Computed values

Ga2AlAs3 (Imm2, No. 44), biaxially strained by +1.6% in the (001) plane | GW (G₀W₀@PBE) | calculated band gap 1.45 eV
ScB3N4 (Imm2), at 3 GPa | GFN1-xTB (tight binding) | calculated band gap 0.35 eV
ScIn2AlN4 (P-42m, No. 111), same cell size and shape as ScGa2AlN4 | DFT-PBEsol | calculated band gap 1.79 eV
HfZrTi2O8 (Pmmm, No. 47), biaxially strained by +1% in the (001) plane | DFT-r2SCAN | calculated band gap 2.23 eV
AlP (F-43m), on the lattice of AlAs | DFT (LDA) | calculated band gap 1.61 eV; vs expt.: unstrained AlP (F-43m): band gap 2.42 eV (298 K)
Al2AsSb (P-4m2, No. 115) | DFT-PBEsol | calculated band gap 0.60 eV
In5P4As (I-4) | GW (G₀W₀@PBE) | calculated band gap 0.90 eV
InGaSSe, 2D slab, +1.2% in-plane uniaxial strain perpendicular to the shortest lattice vector | HSE06@PBE | calculated band gap 2.07 eV